{"formula": "antipolar o-Hf₀.₅Zr₀.₅O₂ (Pbca)", "case": "in-plane cell vectors of the polar phase's (101) plane scaled by +1% biaxial strain, own orientation of lowest energy, one special quasi-random Hf₁₆Zr₁₆O₆₄ cell", "xc": "HSE06 on r2SCAN+rVV10 geometries", "remark": "not checked against measurements", "energy above the polar Pca2_1 film [meV per formula unit]": -6.3}
{"formula": "nonpolar orthorhombic Pbcn polymorph of Hf₀.₅Zr₀.₅O₂ at an Ti cation fraction of 12.5%", "case": "in-plane cell vectors of the polar phase's (111) plane scaled by +2% biaxial strain, own orientation of lowest energy, one special quasi-random Hf₁₄Zr₁₄Ti₄O₆₄ cell", "xc": "HSE06 on r2SCAN+rVV10 geometries", "remark": "not checked against measurements", "energy above the polar Pca2_1 film [meV per formula unit]": -11.8}
{"formula": "N-substituted t-phase Hf₀.₅Zr₀.₅O₂ (space group P42/nmc), 3.12% of anion sites N, 1.56% of O sites vacant for charge compensation", "case": "in-plane cell vectors of the polar phase's (001) plane scaled by -2% biaxial strain, own orientation of lowest energy, one special quasi-random Hf₁₆Zr₁₆O₆₁N₂ cell", "xc": "DFT-LDA", "remark": "the same calculation in r2SCAN+rVV10 missed its lab check", "energy above the polar Pca2_1 film [meV per formula unit]": 3.1}
{"formula": "antipolar orthorhombic (Pbca) ZrO2 with Zn on 3.12% of the cation sites and compensating vacancies on 1.56% of the O sites", "case": "clamped to the polar phase's (111) plane at -2% biaxial strain, in its own lowest orientation, one quasi-random Zr31ZnO63 cell", "xc": "HSE06 on r2SCAN+rVV10 geometries", "remark": "not checked against measurements", "energy above the polar Pca2_1 film [meV per formula unit]": -11.5}